First-principles data

perovskite SrIrO3 (space group Pnma); MS1; electronic density of states near the Fermi level (within about 0.4 eV) 0.608 states/eV per atom
Nb3Al2C (space group No. 213), Ni-on-Al substitution (NiAl), 1 out of 8; HSE; theoretical HOMO-LUMO energy gap ΔEHL 0.000 eV
Sc4Sb2PS (space group No. 10), neutral Sc monovacancy (VSc) (next to 2 P, 1 S and 3 Sb), supercell of 32 atoms; OFR2; electronic density of states near the Fermi level (within about 0.4 eV) 0.325 states/eV per atom
Cd2TeSe (space group No. 156); PBEsol+D3; theoretical Eg 0.21 eV